Computed values

Within GFN1-xTB (tight binding), SnSi₃CGe₃ [No. 25] ((001) biaxial strain, ε = -2.4%) is found to have a theoretical VBM–CBM gap of 0.0 eV.
Si2GeN4 [P1] (+0.5% uniaxial strain along [010]) was studied in DFT (PBEsol), where its theoretical minimum direct band gap equals 3.694 eV.
Within DFT (r2SCAN), Ni₂CoO₄ spinel [No. 227] is found to have a total magnetic moment per atom of 0.7 μB/atom.
Within GFN1-xTB (tight binding), GeSi₇ [No. 25] (under an applied pressure of 3 GPa) (remark: without LO-TO splitting) is found to have a highest Γ-point phonon frequency of 468 cm^-1.
ZnMgO₂ [No. 166] ((0001) biaxial strain, ε = +1.6%) was studied in DFT (PBEsol), where its total energy per atom referenced to zero strain equals 5.026 meV per atom and its mean in-plane stress (negative in compression) equals 5.443 GPa.
Within PET-OMat-S (machine-learned potential), Al₂YScN₄ [No. 6] is found to have a bulk modulus B of 141 GPa.
Within PBE+U, Rb2TlVF6 [P-1] is found to have a unit cell dimension a of 6.373 Å, a lattice constant b of 6.444 Å and a unit cell dimension c of 6.568 Å.
Ti₂CaPbO₆ [No. 123] (under an applied pressure of 1.5 GPa) was studied in DFT (PBE), where its unit cell dimension a equals 3.912 Å, its unit cell dimension c equals 7.837 Å, its D_calc equals 6.077 g/cm3, its average nearest-neighbor distance equals 2.105 Å, its d_min(O–first shell) equals 1.917 Å and its first-shell O bond distance (max.) equals 2.001 Å.